DFT results

With AMSET without the carriers' screening of phonons (r2SCAN's bands fitted to HSE06's, with spin-orbit coupling), we obtain for SbAsTe3 (space group C2/m) an n-type Seebeck coefficient S (10¹⁹ cm⁻³, 600 K, AMSET) of -330 μV/K, a polar optical phonon scattering rate of electrons in the pure crystal at 600 K of 71.4 per ps, a POP share of the total electron scattering rate at 600 K (pure crystal) of 86 % and an electron conductivity σ$_{n}$ at 600 K (10¹⁹ electrons/cm³, AMSET) of 146 S/cm.
With AMSET without the carriers' screening of phonons (r2SCAN's bands fitted to HSE06's, with spin-orbit coupling), we obtain for HgS (space group C2/c, No. 15) (temperature: 600, bands: hse06, carriers: electrons, doping: 19) an n-type Seebeck coefficient S (10¹⁹ cm⁻³, 600 K, AMSET) of -428 μV/K, a maximum n-type power factor at 600 K (AMSET) of 12.3 μW/(cm K²), an AMSET-calculated best-axis power factor (PF) at 600 K, maximized over electron concentration of 20.1 μW/(cm K²), an AMSET n-type PF_best/PF_worst at 600 K and the optimal doping for the best axis of 6.1 and a peak n-type ZT at 600 K with an assumed lattice thermal conductivity of 0.49.